Crystal  Space group  System  Theory  Remark  Result
InTa3  Pm-3n  -  r2SCAN+rVV10  -  weighted surface energy γ̄ (Wulff shape) 2.33 J m⁻²; ECS flatness 1; elongation of the Wulff shape 1; sphericity of the Wulff shape 0.97; 5 nm particle formation energy 0.395 eV per atom
Eu2In2NSr2  I4_1/amd  -  r2SCAN+rVV10  -  weighted surface energy γ̄ (Wulff shape) 0.741 J m⁻²; area fraction of the dominant facet family in the Wulff shape 36 %; ECS flatness 1.05; elongation of the Wulff shape 1; sphericity of the Wulff shape 0.94
Fe4Ni3  I4/mmm  -  DFT (r2SCAN)  -  weighted surface energy γ̄ (Wulff shape) 2.47 J m⁻²; area fraction of the dominant facet family in the Wulff shape 37 %; ECS flatness 1; elongation of the Wulff shape 1.012; sphericity of the Wulff shape 0.96; 5 nm particle formation energy 0.135 eV per atom
CsIr2O6  Fd-3m  -  DFT (PBEsol)  with most of the surface rearranged  weighted surface energy γ̄ (Wulff shape) 0.915 J m⁻²; ECS flatness 1; elongation of the Wulff shape 1; sphericity of the Wulff shape 0.96; 5 nm particle formation energy -0.913 eV per atom
Hf2SbSc  I-4  -  DFT (r2SCAN)  -  weighted surface energy γ̄ (Wulff shape) 1.42 J m⁻²; area fraction of the dominant facet family in the Wulff shape 33.6 %; ECS flatness 1; elongation of the Wulff shape 1.11; sphericity of the Wulff shape 0.96; 5 nm particle formation energy -0.274 eV per atom
NbS3-I  P-1  -  r2SCAN+D4  -  weighted surface energy γ̄ (Wulff shape) 0.28 J m⁻²; area fraction of the dominant facet family in the Wulff shape 62 %; ECS flatness 2.92; elongation of the Wulff shape 1.87; sphericity of the Wulff shape 0.65; 5 nm particle formation energy -0.894 eV per atom
CLi2Rh2  P4/mmm  face: (1 1 3)  DFT (r2SCAN)  -  weighted surface energy γ̄ (Wulff shape) 1.40 J m⁻²; area fraction of the dominant facet family in the Wulff shape 32 %; ECS flatness 1.77; elongation of the Wulff shape 1; sphericity of the Wulff shape 0.90; 5 nm particle formation energy -0.036 eV per atom
Hf4N2Zn  P6_3/mmc  -  DFT (r2SCAN)  with most of the surface rearranged  weighted surface energy γ̄ (Wulff shape) 1.94 J m⁻²; area fraction of the dominant facet family in the Wulff shape 28 %; ECS flatness 1; elongation of the Wulff shape 1.08; sphericity of the Wulff shape 0.94; 5 nm particle formation energy -0.939 eV per atom
BiCaNa  P4/nmm  -  r2SCAN+rVV10  -  weighted surface energy γ̄ (Wulff shape) 0.38 J m⁻²; elongation of the Wulff shape 1; sphericity of the Wulff shape 0.89; 5 nm particle formation energy -0.601 eV per atom
Cu6MnSe8W  F-43m  -  r2SCAN+rVV10  -  weighted surface energy γ̄ (Wulff shape) 0.53 J m⁻²; area fraction of the dominant facet family in the Wulff shape 50 %; ECS flatness 1; elongation of the Wulff shape 1; sphericity of the Wulff shape 0.943; 5 nm particle formation energy -0.265 eV per atom
BiGa2Te  P4/mmm  face: (0 0 1)  DFT (PBEsol)  -  weighted surface energy γ̄ (Wulff shape) 0.33 J m⁻²; ECS flatness 1; elongation of the Wulff shape 1.01; 5 nm particle formation energy 0.019 eV per atom
N3ScTi2  P-3m1  -  DFT (r2SCAN)  -  weighted surface energy γ̄ (Wulff shape) 1.46 J m⁻²; area fraction of the dominant facet family in the Wulff shape 100 %; ECS flatness 1.001; elongation of the Wulff shape 1; sphericity of the Wulff shape 0.81; 5 nm particle formation energy -1.889 eV per atom